Simulation summary

compound & space group & system & method & remark & result \\
\hline
ZnHg3Se2TeS & Pm & (001) plane strained biaxially by -1% & MACE-MPA-0 (machine-learned potential) & - & cell volume per atom 29 Å³ per atom \\
SnGe2SiO8 & Pm & uniaxial strain ∥ [010]: -3% & PBE+D3 & - & calculated band-gap energy 1.8 eV \\
ScAuF4 & Cmmm & P = 1 GPa & PBEsol & - & cell volume per atom 16 Å³ per atom \\
o-lithium manganese(III) oxide & - & (010) plane strained biaxially by +1.5% & LDA+U & - & magnetic moment per atom 0.0 μB/atom \\
Al2GaIn3N6 & Cm & (001) plane strained biaxially by +1.2% & MACE-MPA-0 (machine-learned potential) & - & ΔE vs. the undeformed cell 2.670 meV atom⁻¹; avg. in-plane stress (+ = tension) 2.657 GPa \\
cubic perovskite CrBaO3 & Pm-3m & - & r2SCAN & not the ground state & magnetic moment per atom 0.4 μB/atom \\
Re2N3F3 & C2 & - & PET-MAD-S 1.6 (machine-learned potential) & - & cell volume per atom 13 Å³ per atom \\
Cd3Pd3Sb2 & Pm & - & PET-OMat-S (machine-learned potential) & - & formation energy per atom -0.3 eV per atom \\
Cd5S2Se2Te & I-4m2 & -3% uniaxial strain along [001] & Stillinger-Weber (force field) & - & softest optical mode frequency at q = 0 (negative if unstable) 54.20 cm-1 \\
CdZnSnO4 & Pmma & - & SevenNet-0 (machine-learned potential) & - & formation energy per atom -1.4 eV per atom \\
PbBiBa2O6 & C2/m & - & SevenNet-l3i5 (machine-learned potential) & - & formation energy per atom -1.8 eV per atom \\
GeTi3O8 & P2/m & - & optB88-vdW & - & calculated smallest valence-to-conduction band gap at the same k-point 1.536 eV \\